ordered Sn₀.₅Si₀.₅O₂ in C222₁ / r2SCAN+rVV10 (remark: doubtful: it includes the strain energy of another functional's geometry) / formation enthalpy: -2.28 eV/atom
Bi3 Ge1 S7 Sb1 in P3m1 / r²SCAN (remark: doubtful: it includes the strain energy of another functional's geometry) / formation enthalpy: -0.32 eV/atom
Na1 Sb1 Zn1 in P4/nmm / PBE+SOC (remark: doubtful: it includes the strain energy of another functional's geometry) / formation enthalpy: -0.28 eV/atom
S3 Se1 Sn1 W1 in P3m1 / PBE (remark: doubtful: it includes the strain energy of another functional's geometry) / formation enthalpy: -0.24 eV/atom
S1 Se1 Te2 Zn4 in P3m1 / PBE / formation enthalpy: -0.55 eV/atom
Cd2 Mg1 O6 Zn3 in C222 / SevenNet-0 (machine-learned potential) / formation enthalpy: -1.50 eV/atom
Fe1 K2 O7 P2 in P4̄2₁m / PBE+U / formation enthalpy: -2.58 eV/atom
B4 N3 Sb1 in P6̄m2 / PET-OMat-S+D3(BJ) (machine-learned potential) (remark: doubtful: it relaxed to a cell whose proportions differ from the given one's by over 8%) / formation enthalpy: 1.17 eV/atom
O3 Ru1 Sr1 in Cmcm / PBE (remark: doubtful: it includes the strain energy of another functional's geometry) / formation enthalpy: -1.72 eV/atom
CdMnSSe in R3m / r²SCAN (remark: not the ground state; doubtful: it includes the strain energy of another functional's geometry) / formation enthalpy: -0.81 eV/atom
ordered W₀.₂₅Mo₀.₇₅S₂ in Pmm2 / LDA (remark: doubtful: it includes the strain energy of another functional's geometry) / formation enthalpy: -1.09 eV/atom
ordered Hf₀.₂₅Zr₀.₇₅O₂ in Pmmm / MACE-MPA-0 (machine-learned potential) / formation enthalpy: -3.54 eV/atom
In1 N8 Sc6 Y1 in C2/m / PET-OMAD-S (machine-learned potential) / formation enthalpy: -1.74 eV/atom
Al2 B1 Ga1 N4 in Aem2 / AM05 (remark: doubtful: it includes the strain energy of another functional's geometry) / formation enthalpy: -1.12 eV/atom
Co1 F9 Fe1 Sr2 in P2₁ / PBE+U / formation enthalpy: -3.31 eV/atom
Cl1 Ga2 P1 in P6̄m2 / PBE (remark: doubtful: it includes the strain energy of another functional's geometry) / formation enthalpy: -0.33 eV/atom
HfSi3C4 in P3m1 / PBE (remark: doubtful: it includes the strain energy of another functional's geometry) / formation enthalpy: -0.14 eV/atom
Rb2Fe2Ge2O7 in Cm / PBE+U / formation enthalpy: -1.90 eV/atom
Ge2 Pb1 Si1 in P3m1 / r2SCAN+rVV10 (remark: doubtful: it includes the strain energy of another functional's geometry) / formation enthalpy: 0.29 eV/atom
ZrNbO4 in P4/mmm / SevenNet-l3i5 (machine-learned potential) / formation enthalpy: -2.74 eV/atom
theta-TaN in P-6m2 / MACE-MPA-0 (machine-learned potential) / formation enthalpy: -1.10 eV/atom; vs observed: TaN (phase not stated): formation enthalpy = -1.307 eV/atom (298 K)
As1 Na6 O8 Sb1 in P23 / MACE-MPA-0 (machine-learned potential) / formation enthalpy: -1.74 eV/atom
La1 Pt1 in Cmcm / PBE / formation enthalpy: -1.14 eV/atom; vs observed: formation enthalpy = -199 kJ/mol, or -1.03 eV/atom (298 K, high temperature calorimetry)
Cu4 Nb1 Ti1 in F4̄3m / PBEsol / formation enthalpy: 0.04 eV/atom